compound	symmetry	method	remark	maximum zone-center phonon frequency (no LO-TO splitting) [cm⁻¹]
FeCo5Ga4	P4/mmm	r²SCAN	doubtful; without LO-TO splitting	303
FeW3	Fm-3m	EAM (force field)	without LO-TO splitting	228
Li2TlAsI6	R-3	PET-MAD-S 1.6 (machine-learned potential)	without LO-TO splitting	238
Sc2Ni3Si	P63/mmc	PET-OMat-S (machine-learned potential)	without LO-TO splitting	377
ScGe3	Cmcm	SevenNet-l3i5 (machine-learned potential)	without LO-TO splitting	239
Hf5MnRh4	P4/mmm	MACE-MPA-0 (machine-learned potential)	without LO-TO splitting	203
Ru2Co2NiAl5	R-3m	r²SCAN	without LO-TO splitting	385
Ba2Sr2P2O	I4/mmm	LDA	without LO-TO splitting	356
TaMo3ReS10	Cm	PET-MAD-S 1.6+D3(BJ) (machine-learned potential)	without LO-TO splitting	420
RaPbTeO6	P312	PBEsol	without LO-TO splitting	640
Cu2CdGeSTe3	Cm	PET-MAD-S 1.6 (machine-learned potential)	without LO-TO splitting	305
FeTi2Si2	P4/mbm	MACE-MPA-0 (machine-learned potential)	without LO-TO splitting	429
Pt4Ni3Sn	I4/mmm	PBEsol	without LO-TO splitting	244
CdZn4SSe4	I-4m2	Stillinger-Weber (force field)	without LO-TO splitting	426
Ta2Nb	P-3m1	PET-MAD-S 1.6 (machine-learned potential)	without LO-TO splitting	147
WVO4	P-421m	PBEsol	without LO-TO splitting	767
Mn3Fe3Co	R3m	PET-OMat-S (machine-learned potential)	not the ground state; without LO-TO splitting	264
AgCu5Zn4	P4/mmm	PBEsol	without LO-TO splitting	212
Co5Ag3	Imm2	PBEsol	without LO-TO splitting	273
Fe2Pd6Ag	C2/m	PET-OMat-S (machine-learned potential)	without LO-TO splitting	213
NiAgCu2	I4/mmm	PBEsol	without LO-TO splitting	249
HgZn4STe4	R3m	PET-OMat-S (machine-learned potential)	without LO-TO splitting	286
TiPd2Zn3	P4mm	PBEsol	without LO-TO splitting	249
ZrBrCl	P21/m	PET-OMat-S+D3(BJ) (machine-learned potential)	without LO-TO splitting	320